Simulation summary

1. low quartz (SiO<sub>2</sub>), vacancy–C defect pair (V<sub>O</sub>–C<sub>Si</sub>), net spin 1 μB at charge +1 and 0 μB at charge 0, in a metastable form at charge +1: HISS (remark: one charge is never the lowest (negative U); one vibration describes it poorly; such values missed their lab check) Huang–Rhys factor S for relaxation in charge state +1 from the geometry of charge state 0 160, effective vibrational quantum ħΩ at charge +1 along the generalized coordinate Q between charge states +1 and 0 21 meV, Huang–Rhys factor S for relaxation in charge state 0 from the geometry of charge state +1 87, effective vibrational quantum ħΩ at charge 0 along the generalized coordinate Q between charge states +1 and 0 36 meV, free-to-bound emission linewidth at 0 K (electron capture in charge state +1) 0.50 eV